Computed values

| Formula | Space group | Case | Functional | Remark | Result |
|---|---|---|---|---|---|
| tetragonal CsNa2PS4 | I-42m, #121 | - | r²SCAN | - | heat of formation -1.09 eV atom⁻¹ |
| hcp Ni | P63/mmc, #194 | interstitial H | r²SCAN | - | binding energy for single-H insertion -0.13 eV; volume change on inserting one H atom 2.1 Å^3 |
| beta-Mg3As2 | P-3m1 | - | r2SCAN+rVV10 | - | net spin moment 0.00 Bohr magnetons per atom |
| orthorhombic CuGeAsS | I212121, #24 | - | r²SCAN | - | net spin moment 0.00 Bohr magnetons per atom |
| HfMnSi2 | Pbam | no spin | r²SCAN | - | crystal density 8.60 g/cc; cohesive energy (E_coh) 5.28 eV atom⁻¹; DOS at E_F 0.742 per eV per atom |
| monoclinic NaCuO2 | C2/m, #12 | - | r²SCAN | - | crystal density 4.32 g/cc; cohesive energy (E_coh) 3.82 eV atom⁻¹ |
| orthorhombic Cs2LiCl3 | Cmcm, #63 | - | r²SCAN | - | heat of formation -2.19 eV atom⁻¹ |
| tetragonal Cr2TaO6 | P42/mnm, #136 | - | r²SCAN | - | bulk modulus B 245 GPa |
| AlSbO4 | Cmmm | - | HSE | or more | smallest HSE06 direct gap between the first and second conduction bands near the band edge 3 eV |
| tetragonal KMgAs | P4/nmm, #129 | - | r²SCAN | - | crystal density 2.85 g/cc; E_hull (compound itself excluded from the hull) -122 meV atom⁻¹ |
| bixbyite In2O3 | Ia-3 | interstitial Be | a hydrogen-like model (on r2SCAN's band mass) | a hydrogen-like estimate | position of the defect's donor level below E_CBM 0.03 eV; depth ΔE of the deepest defect level from the closer of E_c and E_v 0.10 eV |
| monoclinic Tl3PbBi | C2/m, #12 | - | r2SCAN+rVV10 | - | heat of formation -0.01 eV atom⁻¹ |
| GaN | - | Ga-site Rh | the study of a defect (r2SCAN, against HSE06's band edges) | - | formation energy of the defect with the Fermi level at mid-gap, under growth conditions that favour it 5.78 eV |
| (0001) rhombohedral Zr6ON surface | R32, #155 | - | r²SCAN | - | surface energy per unit area 1.84 J m⁻² |
| tetragonal Lu16V15SbO64 | I-4m2, #119 | - | HSE | - | calculated band gap E_g 4.56 eV |
| monoclinic Pb16CoAlO32 | P2, #3 | nonmagnetic calculation | r²SCAN | - | volume 14.4 A^3/atom |
| triclinic Ni5Rh6 | P-1, #2 | - | r²SCAN | 77% if the elements aren't told apart | fractional area of the dominant set of symmetry-equivalent faces on the Wulff polyhedron 20 % |
| Y3VO6 | R-3 | - | r2SCAN+U | - | volume 13.6 A^3/atom |
| (100) cubic ordered ZnSe0.875S0.125 surface | F-43m, #216 | - | r²SCAN | - | surface energy per unit area 0.61 J m⁻² |
| (110) tetragonal Ti5ZnSb2 surface | I4/mcm, #140 | - | the study of adsorption in HSE06 (starting from r2SCAN's structures) | - | energy of adsorption of CO from the Heyd–Scuseria–Ernzerhof (HSE06) functional -3.686 eV |
| (100) monoclinic Pd6P surface | P21/c, #14 | - | r²SCAN | - | surface energy per unit area 1.50 J m⁻² |
| tetragonal CaNi2Si2 | I4/mmm, #139 | - | r²SCAN | - | average vacancy-set energy 1.87 eV |
| orthorhombic ordered CaGa0.5Al0.5 | Cmcm, #63 | - | r²SCAN | - | volume 24.5 A^3/atom |
| TiIr2 | I41/amd | - | r²SCAN | - | charge-current spin polarization P_j (majority spin positive) 0.00 %; minimum plasma energy ħω_p over all directions 2.82 eV; maximum directional plasma frequency ω_p,max 5.31 eV; ρλ 10.8 10⁻¹⁶ Ω m²; ρ × λ (best axis) 8.2 10⁻¹⁶ Ω m²; ρλ figure of merit along the least favorable axis 29.4 10⁻¹⁶ Ω m² |